Simulation summary

We ran DFT-HSE06 on a Si dangling bond (backed by three N) near the interface of SiO2 on Si3N4 (model 2) (at a depth of 5.4 Å in amorphous Si3N4 from interface 1) (remark: one site in one model; a metastable level; the defect moves or rebonds away from this site; this method missed its lab check; includes rebonding) and found that its vertical CTL (0 → -1) referenced to the VBM of a-Si3N4 is 4.17 eV and its mass-weighted atomic displacement on charge capture or emission, ΔQ (0/-1) is 7.1 amu^½ Å.